tetragonal AgScSe₂ [I4₁/amd], -2% uniaxial strain along [110]
functional: PBE
lattice parameter a: 5.453 Å
lattice parameter c: 12.23 Å
calculated density: 5.681 g/cm³
avg. NN distance rNN: 2.717 Å
d_min(Sc–first shell): 2.706 Å
first-shell Sc bond distance (max.): 2.749 Å
experiment: unstrained AgScSe2 (orthorhombic, AgErSe2 type, P212121): density = 5.33 g/cm³ (X-ray density)

trigonal YGa₂N₃ [P3m1]
functional: PBE
computed minimum direct band gap: 1.308 eV

hexagonal MoPI [P6̄m2], at 3 GPa
functional: PBE+D3(BJ)
change in cell volume: -3.955 %

trigonal CaV₂As₂ [P3̄m1]
functional: PBE
lattice parameter a: 3.944 Å
lattice parameter c: 7.307 Å
calculated density: 4.922 g/cm³
avg. NN distance rNN: 2.586 Å
d_min(Ca–first shell): 2.966 Å
first-shell Ca bond distance (max.): 2.966 Å

CrN [I4/mmm]
functional: PBEsol
lattice parameter a: 2.884 Å
lattice parameter c: 4.059 Å
calculated density: 6.493 g/cm³
avg. NN distance rNN: 2.030 Å
experiment: CrN (fcc, Fm-3m): density = 6.12 g/cm³

In2AlAs3 [I-4m2], -3.6% biaxial strain in the (110) plane
functional: HSE06@PBE
computed band gap: 0.78 eV

monoclinic magnesium metavanadate [C2/m], at 2 GPa
functional: PBEsol
computed minimum direct band gap: 2.514 eV

cubic CuAlCr₄S₈ [F4̄3m]
functional: LDA
remark: doubtful: it includes the strain energy of another functional's geometry
formation enthalpy: -0.78 eV/atom

monoclinic NbMoTe₄ [Cm]
functional: rVV10
DOS near EF (about ±0.2 eV): 0.627 states/eV per atom

tetragonal Pb₂TiNbO₆ [P4/mmm]
functional: PBE
remark: doubtful
maximum site-projected spin moment: 0.174 μB

monoclinic Pb₂ZrGeN₄ [Cm], at 15 GPa
functional: PBEsol
electron effective mass m*: 0.50 m0

tetragonal Ba₂ZrTiO₆ [P4/mmm]
functional: LDA
reciprocal of the direction-averaged inverse hole effective mass: 1.245 m0